Simulation summary

DFT (r2SCAN) run on AlP (aluminum phosphide) in F-43m, Zn substituting for Al at the Al core of a 30° Shockley partial, Burgers vector 1/6⟨112⟩, line along ⟨110⟩, glide plane (111), core structure: glide set, with its core atoms paired along the line, one defect per 15.5 Å of line finished: d_NN(Zn) at the dislocation core, q = +1 = 2.28 Å, Löwdin Q(Zn), core site, charge state +1 = 1.24 e, distance of the lowest-energy site from the dislocation core centre, charge state +1 = 0.6 Å, ΔV/V (Voronoi) of its most favorable site in the clean core (q = +1) = 3.0 %
DD-RSH-CAM run on InAlP2 in P-4m2, B on Al's site finished: nearest-neighbour distance d_NN of B (neighbour: P), charge 0 = 2.08 Å, off-centre displacement of the B atom at charge 0 = 0.00 Å
HSE06 on r2SCAN geometries run on amorphous InGaZnO_x (In/Ga/Zn molar ratio 2/1/3), In atom (bonded to 5 O; 3.55 Å from the defect) at an O vacancy holding one H (charge -1; as H on metal; the missing O was bonded to 1 In and 3 Zn; nearest metals Zn at 2.0 Å, Zn at 2.2 Å, In at 2.2 Å, Zn at 2.4 Å and Zn at 3.2 Å) (remark: such values missed their lab check, which had only other elements; a learned potential made the glass; it may ionize in a larger cell; metals trap two of the electrons, and in HSE06 such forms are almost never as stable as charge +1) finished: quadrupole coupling constant C_Q of ¹¹⁵In = 149 MHz
r2SCAN molecular dynamics run on hydroxylated m-HfO2(-111) slab, 2.3 OH nm⁻² terminal and 2.3 OH nm⁻² bridging, after exchanging 3.1 OH per nm² for Cl, one impact of a neutral 25 eV Ar atom, along the surface normal, aiming point 0.1 Å from the uppermost Hf atom, trajectory missing O at the top by 1.87 Å and Hf 1.0 Å below the top by 0.10 Å, 0 K slab (remark: the total energy wasn't well conserved; one trajectory, not a mean) finished: end-of-run kinetic energy of the non-escaping atoms at t = 543 fs = 4.21 eV, net potential energy gained by the end of the 543 fs simulation = 4.73 eV, energy transferred to the surrounding solid, modelled by damping, over the full 543 fs trajectory = 6.41 eV
r2SCAN+rVV10 run on Na_1 on Ir(111) (remark: this method missed its lab check on barriers) finished: lowest hopping diffusion barrier = 0.020 eV
rev-vdW-DF2//r2SCAN+rVV10 run on hydroxylated rutile SnO2(110) with 4.7 on-top OH and 4.7 bridging OH per square nanometre, reaction O-H* + SnMe(NMe2)3 → O-Sn(NMe2)3* + CH4 (first ligand exchange), 1.29 nm² supercell (remark: r2SCAN+rVV10 missed its lab check on barriers; a barrierless path may exist; a lower path may exist; other bonds change too; sensitive to the slab's thickness) finished: E_b,rev referenced to the adsorbed products = 2.38 eV
r2SCAN+rVV10 run on bare monoclinic ZrO2 (-111) slab, band of the antisymmetric deformation of CH3 bonded to N (mixed with the umbrella of CH3 bonded to N; the higher in wavenumber of 2 such; 2 modes per cell) at the reacting site after the step SiMe3(NMe2) → SiMe3* + NMe2*, 1.3 nm² surface cell (remark: such values missed their lab check in r2SCAN+rVV10; the product may have lower forms) finished: intensity-weighted mean harmonic frequency = 1530 cm⁻¹, ω_harm (D in place of H) = 1122 cm⁻¹
r2SCAN+rVV10 run on ferroelectric o-phase (Pca21) Hf0.5Zr0.5O2 (001) layer between two grounded Mo (110) contacts, 8 cation planes thick, ordered alloy, bcc Mo strained to fit the film, abrupt single-domain model, polarization counted from cubic fluorite, with Mo in place of all the outermost cations and 1 O added for each outermost cation at its top interface, polarized toward the top interface (remark: not checked against measurements) finished: electron barrier shift ΔΦ_e at the upper interface (nonstoichiometric minus stoichiometric) = 0.86 eV